| compound | space group | functional | remark | electron effective mass m* [mₑ] |
|---|---|---|---|---|
| Cu2AlInSeSTe2 | P1 | r2SCAN | - | 0.13 |
| CaCu2SiS4 | I-42m | WC | - | 0.22 |
| BaPbSe2 | R-3m | HLE17 | - | 0.33 |
| KNaS | P4/nmm, no. 129 | PBEsol | - | 0.32 |
| ordered RbNa<sub>0.5</sub>Li<sub>0.5</sub>S | P-4m2, no. 115 | rMGGAC | - | 0.36 |
| ordered Ga<sub>0.875</sub>Al<sub>0.125</sub>S | P3m1, no. 156 | LDA | - | 0.60 |
| Na2BiInS4 | P2/m | PBEsol | - | 0.24 |
| BePbS<sub>2</sub> | Pmc2<sub>1</sub>, no. 26 | PBEsol+U | - | 0.53 |
| Al2Se5 | I4/m | MS-PBEl | - | 0.62 |
| BrHgIn | F-43m, no. 216 | PBEsol | doubtful: the gap is so narrow that the bands may be inverted | 0.34 |
| KLaO<sub>6</sub>Si<sub>2</sub> | Fm-3m, no. 225 | PBEsol | - | 0.33 |
| ordered Rb<sub>2</sub>Se<sub>0.5</sub>Te<sub>0.5</sub> | R-3m, no. 166 | r2SCAN | - | 0.32 |
| InNa<sub>2</sub>S<sub>3</sub>ScSe | Pm, no. 6 | r2SCAN | - | 0.43 |
| SrAg2S2 | I41/amd | WC | - | 0.32 |
| Br<sub>2</sub>Cl<sub>4</sub>Cs<sub>2</sub>Zr | C2/m, no. 12 | r2SCAN | doubtful | 2.43 |
| CaO<sub>6</sub>SiTe | P312, no. 149 | optPBE-vdW | - | 0.55 |
| ordered BaMgTe<sub>1.5</sub>Se<sub>0.5</sub> | Pm, no. 6 | PBEsol | doubtful | 0.52 |
| AgCuZnSiTe2Se2 | P1 | rev-vdW-DF2 | - | 0.08 |
| AuBrNa<sub>2</sub> | Fm-3m, no. 225 | vdW-DF3-opt2 | - | 0.25 |
| AuLaOSe | P4/nmm, no. 129 | HSE06 | - | 0.25 |
| InLuO<sub>7</sub>Si<sub>2</sub> | C2, no. 5 | LDA | - | 0.45 |
| AlNbO<sub>6</sub>PbSr | F-43m, no. 216 | r2SCAN | doubtful | 1.11 |
| Ba<sub>6</sub>O<sub>8</sub>Ti | Fm-3m, no. 225 | MVS | - | 0.70 |
| AlGaHgS<sub>3</sub>Se | P1, no. 1 | LDA | - | 0.18 |
| BiBrCaS<sub>2</sub> | C2/m, no. 12 | r²SCAN+D3(BJ) | - | 0.40 |
| Cs<sub>3</sub>Po<sub>2</sub>S<sub>2</sub>Ta | Fmm2, no. 42 | PBEsol | - | 0.94 |
| CdMg<sub>4</sub>Se<sub>6</sub>Zn | C2/m, no. 12 | WC | doubtful | 0.24 |
| Rb2HfBr6 | I4/m | PBEsol | doubtful | 1.37 |
| BiMg<sub>2</sub>O<sub>6</sub>Sb | R-3, no. 148 | r2SCAN | - | 0.79 |
| YGa4AlN6 | P3m1 | r2SCAN | - | 0.23 |
| CdSiSb2 | I-42d | TPSS | doubtful: the gap is so narrow that the bands may be inverted | 0.02 |
| InSTeY | R3m, no. 160 | rMGGAC | doubtful | 1.14 |